Calculated properties

When GaAs (F-43m) is measured, the hole mass is 0.47 m_e (averaged mass). We ran r²SCAN+D4 on wurtzite GaAs (P63mc) and found that its directionally averaged hole effective mass (harmonic mean) is 0.149 mₑ and its median photon energy hν for optical transitions is 4.217 eV.

We ran LDA on H8NC3Cl (No. 14) (+2.4% uniaxial strain along [010]) and found that its directionally averaged hole effective mass (harmonic mean) is 2.938 mₑ.

We ran r²SCAN on ordered PbZr0.5Hf0.5O3 (No. 99) and found that its directionally averaged hole effective mass (harmonic mean) is 0.608 mₑ.

We ran rSCAN on InAsS3Se (No. 1) (on the lattice of InPS3Se) and found that its directionally averaged hole effective mass (harmonic mean) is 0.849 mₑ.